Simulation summary

We ran r²SCAN with HSE06 band edges on the Hᵢ defect in Al1 Cu1 Mg2 Se4 [I4̄2m] and found that its transition level above valence band (+1/-1) is 1.39 eV and its transition level below conduction band (+1/-1) is 1.33 eV. We ran r²SCAN+rVV10 with HSE06 band edges on the V_Cl defect in C₁₆H₁₃ClO₂S [P1̄] and found that its unpaired electrons (charge 0) is 1 and its unpaired electrons (charge -1) is 0.00. We ran r²SCAN+rVV10 on the (110) surface of vacancy-ordered double perovskite Cs2PtCl6 [Fm-3m] (ending in 2 Cl over Cs2PtCl2) and found that its filled surface states above valence top is 0.23 eV and its tensile surface stress averaged over directions is 0.0 N/m. When the (123) surface of Ba6 F26 Mg7 [Immm] (top layer F, then 2 F, F, 2 F, MgF₅, Mg and Ba₃Mg₂F₂) is calculated with DFT (r2SCAN), the surface energy is 0.60 J/m². When the (112) surface of Ba3Cu2O5 [Immm] (ending in Cu over O, from the bulk band edges) is calculated with hybrid DFT (HSE06), the ionization potential is 5.15 eV. We ran r²SCAN+rVV10 on the (210) surface of Bi1 Pt1 Te1 [P2₁3] (top layer half a plane of Pt, then BiTe) and found that its surface energy is 0.67 J/m². When the (001) surface of SrNb2O6 [P21/c] (ending in 2 O over Sr, from the bulk band edges) is calculated with hybrid DFT (HSE06), the ionization potential is 7.63 eV. When the (101̄2) surface of ordered Hg₀.₅Cd₀.₅Te [P3m1] (top layer half a plane of Cd, then Te, from the bulk band edges) is calculated with hybrid DFT (HSE06), the electron affinity is 5.09 eV. We ran r²SCAN with HSE06 band edges on Mg on Sc's site in Sc2Se3 [C2/m] (site 2d at 0 0.5 0.5, in the growth that favours it most) and found that its formation energy with Fermi level at valence band top (charge 0) is 0.82 eV and its formation energy with Fermi level at valence band top (charge -1) is 0.83 eV. When a random mixed crystal of CaSn₀.₃₇₅Zr₀.₆₂₅O₃ [Pnma] is calculated with DFT (r2SCAN), the volume is 12.7 Å³ per atom. When the dilute limit of Si doping in epsilon1-Cu₃Ge is calculated with DFT (r2SCAN) (remark: it replaces Ge), the heat of solution at saturation is 0.13 eV and the change of volume is -2.9 Å³ per solute atom. When the (110) surface of CsOH·2H₂O [Pca2₁] (top layer 2 H (out of OH₂), then OH₃ (out of O₂H₄), half a plane of H, OH (out of O₂H₄), O (out of OH₂) and OH, from the bulk band edges) is calculated with hybrid DFT (HSE06), the electron affinity is 0.08 eV. When the Teᵢ defect in skippenite (Bi₂TeSe₂) (in the growth that favours it most) is calculated with r²SCAN+rVV10 with HSE06 band edges (remark: further charges may be stable), the formation energy with Fermi level at valence band top (charge -2) is 4.18 eV. We ran DFT (r2SCAN) on the (100) surface of Zr5TiZn4 [P4/mmm] (ending in 5 Zr over TiZn4) and found that its work function is 3.75 eV. We ran r²SCAN with HSE06 band edges on the Oᵢ defect in cubic SnO₂ [Pa3̄] (in the growth that favours it most) and found that its formation energy with Fermi level at valence band top (charge +1) is 3.09 eV, its formation energy with Fermi level at valence band top (charge 0) is 4.41 eV, its formation energy with Fermi level at valence band top (charge -1) is 7.88 eV and its formation energy with Fermi level at valence band top (charge -2) is 10.40 eV. When the Beᵢ defect in Be2 Se3 Zn1 [Cc] is calculated with r²SCAN with HSE06 band edges (remark: further charges may be stable), the zero phonon line (hole capture at charge +1) is 2.47 eV, the relaxation energy (hole capture at charge +1) is 0.98 eV, the mean phonon energy (hole capture at charge +1) is 26 meV, the lower bound on the Huang Rhys factor (hole capture at charge +1) is 37.5, the classical barrier to nonradiative capture (hole capture at charge +1) is 0.57 eV and the emission peak if radiative (hole capture at charge +1) is 1.49 eV. We ran hybrid DFT (HSE06) on the (101) surface of Mg1 P4 Si2 Zn1 [I4̄] (top layer half a plane of P, then Mg, from the bulk band edges) and found that its ionization potential is 5.23 eV. We ran hybrid DFT (HSE06) on the (010) surface of Cd2 Se3 Zn1 [Imm2] (top layer CdSe, then ZnSe, from the bulk band edges) and found that its ionization potential is 6.25 eV. When the (101̄1) surface of Co3 Ir1 Zr2 [R3̄m] (top layer half a plane of Zr, then Co₂Ir) is calculated with DFT (r2SCAN), the work function is 3.34 eV. We ran hybrid DFT (HSE06) on the (001) surface of ordered InAs₀.₂₅P₀.₇₅ [Amm2] (top layer half a plane of In, then AsP, from the bulk band edges) and found that its electron affinity is 3.85 eV. We ran DFT (r2SCAN) on the (101̄) surface of Ir1 O6 Sr3 [P2₁/c] (top layer O, then O, from the bulk band edges) and found that its electron affinity is 4.32 eV. When a random mixed crystal of Ca₄Ir₀.₂₅Pt₀.₇₅O₆ [R3̄c] is calculated with DFT (r2SCAN), the mean nearest neighbour distances (Ir–O) is 2.03 Å and the mean nearest neighbour distances (Pt–O) is 2.03 Å. When the (001) surface of Ag3 Al1 Ba2 Sn4 [P4̄m2] (top layer half a plane of Ba, then Ag) is calculated with DFT (r2SCAN), the work function is 1.69 eV. When the O_N defect in N3 V1 Zn2 [Cmc2₁] (site 8b at 0.15 0.18 0.39) is calculated with r²SCAN with HSE06 band edges (remark: further charges may be stable), the emission width at 300 K (hole capture at charge 0) is 0.38 eV. We ran r²SCAN with HSE06 band edges on the Tb_Sr defect in Ge1 O4 Sr2 [Fddd] (in the growth that favours it most) and found that its formation energy with Fermi level at valence band top (charge +1) is -2.99 eV and its formation energy with Fermi level at valence band top (charge -1) is 6.61 eV. We ran DFT (r2SCAN) on the (101) surface of BaMnPF [P4/nmm] (ending in P over MnF, from the bulk band edges) and found that its ionization potential is 4.09 eV. We ran r²SCAN+rVV10 on a random mixed crystal of Ge₀.₉₃₃Cr₀.₀₆₇Te [R3m] and found that its energy of formation is -0.05 eV per atom. We ran r²SCAN with HSE06 band edges on the K_Ba defect in stillwellite-type BaBPO₅ (remark: further charges may be stable) and found that its unpaired electrons (charge 0) is 1 and its unpaired electrons (charge -1) is 0.00. When a random mixed crystal of Sn₀.₇₆₂Nb₀.₂₃₈Se₂ [P3̄m1] is calculated with r²SCAN+rVV10, the mean nearest neighbour distances (Sn–Se) is 2.73 Å and the mean nearest neighbour distances (Nb–Se) is 2.63 Å. We ran hybrid DFT (HSE06) on the (101̄1) surface of Ca1 O6 Rh1 Sr3 [R3̄c] (top layer O, then SrCa, from the bulk band edges) and found that its ionization potential is 3.64 eV. We ran r²SCAN with HSE06 band edges on the Pr_Zn defect in O4 Ti1 Zn2 [P4₃22] (site 4c at 0.25 0.25 0.62, in the growth that favours it most) (remark: further charges may be stable) and found that its formation energy with Fermi level at valence band top (charge +1) is -1.42 eV and its formation energy with Fermi level at valence band top (charge 0) is 2.25 eV. When the Cl_O defect in Bi2 Cl1 Er1 O4 [P4/mmm] is calculated with hybrid DFT (HSE06) (remark: 4f levels left out), the transition level above valence band (+1/0) is 2.45 eV and the transition level below conduction band (+1/0) is 0.00 eV.